Calculated properties

| Compound | Space group | Theory | Density of states within about 0.2 eV of the Fermi level [states/eV per atom] |
|---|---|---|---|
| Al2Zr5Ge3 | R-3m, no. 166 | r2SCAN+D3(BJ)-ATM | 0.451 |